Calculated properties

Q: What does r²SCAN give for the (010) face of Sc31GaSe32S16 [C2/m, monoclinic]?
A: The surface formation energy is 0.48 J m-2.

Q: What does r²SCAN give for Mg2TiB4 [R-3m, rhombohedral]?
A: The bulk modulus K is 138 GPa.

Q: What does r²SCAN give for the (111) surface of Rb2LiGdH6 [Fm-3m] (remark: perhaps lowered by a distortion)?
A: The surface formation energy is 0.50 J m-2.

Q: What does r²SCAN give for LaY3N4 [Pmn21, orthorhombic]?
A: The mean atomic volume is 18.3 Å3/atom.